Calculations on B2Cu2S2SeTe (space group C2) with r2SCAN yield a formation energy of -0.20 eV/atom.
Calculations on Ag3CsRb2Sb2 (space group R-3m) with PBEsol+D3 yield a formation energy of -0.31 eV/atom.
With LDA, we obtain for HfY2Zn12Zr (space group P-6m2) (remark: doubtful: it includes the strain energy of another functional's geometry) a formation energy of -0.25 eV/atom.
With PET-MAD-S 1.6+D3(BJ) (machine-learned potential), we obtain for Br6Cu2Te (space group R-3) a formation energy of -0.54 eV/atom.
With r2SCAN, we obtain for CaZn3In4N4 (space group I4mm) a formation energy of 0.12 eV/atom.
With HSE06, we obtain for Ti7Rh (space group Immm) (remark: doubtful: it includes the strain energy of another functional's geometry) a formation energy of -0.22 eV/atom.
With PET-MAD-S 1.6 (machine-learned potential), we obtain for ZrTiTa12W2 (space group Fm-3) a formation energy of 0.06 eV/atom.
With MACE-MPA-0 (machine-learned potential), we obtain for Ti4NbMo3Fe4 (space group P2/m) a formation energy of -0.04 eV/atom.
With BLYP, we obtain for CuHfPd (space group I4mm) (remark: doubtful: it includes the strain energy of another functional's geometry) a formation energy of -0.53 eV/atom.
Calculations on AlO12Ti7 (space group P1) with r2SCAN yield a formation energy of -3.13 eV/atom.
Calculations on Ti2VSi2 (space group P4/mbm) with PET-OMat-S (machine-learned potential) yield a formation energy of -0.71 eV/atom.
With PBEsol, we obtain for Ca2MgO3 (space group Immm) a formation energy of -2.87 eV/atom.
With LDA, we obtain for K4Ag2SbBi (space group Amm2) a formation energy of -0.37 eV/atom.
With rVV10, we obtain for AsCoO4 (space group C2/m) a formation energy of -1.19 eV/atom.
Calculations on NiRu8 (space group I4/mmm) with r2SCAN yield a formation energy of 0.12 eV/atom.
With r2SCAN, we obtain for thallium(I) astatide (TlAt) (space group Fm-3m) a formation energy of -0.84 eV/atom.